First-principles data

r2SCAN+U run on BiNi2FeO6 (space group R3) finished: formation energy from the elements = -1.3 eV/atom
r2SCAN+rVV10 run on Fr4BiBr (space group C2/c) finished: Vzz(Bi) = 20.6 ×10²¹ V/m², asymmetry parameter of the electric field gradient at Bi = 0.39, Bi quadrupolar coupling constant CQ (absolute value) = 210 MHz, position of the highest-frequency peak in the bismuth NQR spectrum = 34.6 MHz, Vzz(Br) = -6.32 ×10²¹ V/m², asymmetry parameter of the electric field gradient at Br = 0.04